Computed values

According to AFQMC on cohesion (with the RPA's size correction), ZnAl2O4 spinel (Fd-3m) has an E_coh (AFQMC) of 5.77 eV/atom and a fraction of the cohesive energy due to electron correlation of 31.1 %. According to AFQMC on cohesion (with the RPA's size correction), LiMgN (Pnma) has an E_coh (AFQMC) of 3.48 eV/atom and a fraction of the cohesive energy due to electron correlation of 44.7 %. According to AFQMC on cohesion (with the RPA's size correction), antifluorite K2Te has an E_coh (AFQMC) of 2.55 eV/atom and a fraction of the cohesive energy due to electron correlation of 32 %. Measurements on it find a cohesive energy of 2.52 eV per atom (heats of formation). According to AFQMC on cohesion (with the RPA's size correction), rhombohedral BaTiO3 (R3m) has an E_coh (AFQMC) of 6.36 eV/atom and a fraction of the cohesive energy due to electron correlation of 41 %. At the AFQMC on cohesion (with the RPA's size correction) level, Ba5SrO6 (C2/m, no. 12) shows an E_coh (AFQMC) of 5.11 eV/atom and a fraction of the cohesive energy due to electron correlation of 40 %. According to AFQMC on cohesion (with the RPA's size correction), SrBiO2Cl (Cmcm, no. 63) has an E_coh (AFQMC) of 4.462 eV/atom and a fraction of the cohesive energy due to electron correlation of 44 %. According to AFQMC on cohesion (with the RPA's size correction), SbSiTe3 (R-3, no. 148) has an E_coh (AFQMC) of 3.07 eV/atom and a fraction of the cohesive energy due to electron correlation of 67 %. At the AFQMC on cohesion (with the RPA's size correction) level, Ga2AlN3 (Cmc21, no. 36) shows an E_coh (AFQMC) of 5.014 eV/atom and a fraction of the cohesive energy due to electron correlation of 41 %. According to AFQMC on cohesion (with the RPA's size correction), Sr2SF2 (P-3m1, no. 164) has an E_coh (AFQMC) of 5.10 eV/atom and a fraction of the cohesive energy due to electron correlation of 25 %. At the AFQMC on cohesion (with the RPA's size correction) level, Ca4NH5 (Immm, no. 71) shows an E_coh (AFQMC) of 3.07 eV/atom and a fraction of the cohesive energy due to electron correlation of 31 %. At the AFQMC on cohesion (with the RPA's size correction) level, Cs2TeSe4 (C2/m, no. 12) shows an E_coh (AFQMC) of 2.796 eV/atom and a fraction of the cohesive energy due to electron correlation of 59 %. According to AFQMC on cohesion (with the RPA's size correction), YAl7N8 (Cm, no. 8) has an E_coh (AFQMC) of 5.794 eV/atom and a fraction of the cohesive energy due to electron correlation of 36 %.